Simulation summary

Compound, Case, Method, Remark, Result
InGaZnO4 in the amorphous phase, "Ga atom (bonded to 4 O; 3.16 Å from the defect) at an O vacancy holding one H (charge +1; as H on metal; the missing O was bonded to 3 In and 1 Ga; nearest metals In at 1.9 Å, In at 2.1 Å, Ga at 2.4 Å, In at 2.4 Å and Ga at 3.3 Å)", LAK on r2SCAN geometries, "such values missed their lab check; a learned potential made the glass; includes a lasting rearrangement of the glass; the sign means little, as η is near 1", ⁷¹Ga QCC (C_Q) 22.2 MHz
Ga2O3 in the amorphous phase, "Ga atom (bonded to 4 O at 1.82 to 1.87 Å) (the 3rd highest in coupling of 3 such), defect-free, quenched sample 2", HSE06 on r2SCAN geometries, such values missed their lab check; a learned potential made the glass, ⁷¹Ga QCC (C_Q) -16.6 MHz
amorphous In-Ga-Zn oxide (In:Ga:Zn = 1:3:2), "Ga atom (with a share of the trapped electrons; neighbours O at 1.85, 2.01 and 2.08 Å; nearest metal Zn at 2.57 Å; 1.59 Å from the defect) at an O vacancy holding one H (charge -1; as H on metal; the missing O was bonded to 1 In, 1 Ga and 1 Zn; nearest metals Zn at 1.5 Å, Ga at 1.6 Å, In at 2.4 Å, Ga at 3.1 Å and Zn at 3.3 Å)", DFT-r2SCAN, "such values missed their lab check; a learned potential made the glass; the structure isn't a minimum in HSE06; metals trap two of the electrons, and in HSE06 such forms are almost never as stable as charge +1", ⁷¹Ga QCC (C_Q) -29.0 MHz; EFG tensor asymmetry 0.59
"gallium zinc oxide (amorphous, 2 Ga per 1 Zn)", "Ga atom (bonded to 4 O; 3.99 Å from the defect) at interstitial H (charge -1; as H on metal; nearest metals Ga at 1.6 Å, Ga at 1.9 Å, Ga at 2.6 Å, Zn at 2.7 Å and Zn at 3.2 Å)", DFT-r2SCAN, such values missed their lab check; a learned potential made the glass; usually not the lowest form at this charge, ⁷¹Ga QCC (C_Q) -13.8 MHz; EFG tensor asymmetry 0.50